DFT results

aqueous reaction H2O + [Si(OH)3(OB(OH)3)]⁻ → [B(OH)4]⁻ + Si(OH)4, non-ionized species at 1 mol·L⁻¹ in pure water, solvent not modeled explicitly by DLPNO-CCSD(T)/CBS//B3LYP-D4 plus ωB97M-V/SMD solvation (remark: checked against only a few measurements) → Gibbs energy of reaction at 25 °C 11.0 kJ/mol
the aqueous reaction H3PO4 + Si(OH)3(OSi(OH)2(OSi(OH)3)) → Si(OH)2(OSi(OH)3)(OP(O)(OH)2) + Si(OH)4, undissociated molecules at 1 mol/L in pure water, no explicit solvent by PBE0-D3(BJ)/SMD//B3LYP-D4 (remark: checked against only a few measurements) → Gibbs energy of reaction at 25 °C -0.4 kJ/mol
process NH3 + Sn(OH)2(CH3)(OSn(OH)2(CH3)) → Sn(OH)2(CH3)(NH2) + Sn(OH)3(CH3) in the aqueous phase, non-ionized species at 1 mol·L⁻¹ in pure water, solvent not modeled explicitly by r2SCAN-D4/SMD//B3LYP-D4 (remark: checked against only a few measurements) → Gibbs energy of reaction at 25 °C 25.1 kJ/mol
H2O2 + Hf(OH)3(NH2) reaction yielding NH3 + Hf(OH)3(OOH) in water, non-ionized species at 1 mol·L⁻¹ in pure water, solvent not modeled explicitly by r2SCAN-D4/SMD//B3LYP-D4 (remark: checked against only a few measurements) → Gibbs energy of reaction at 25 °C -82.5 kJ/mol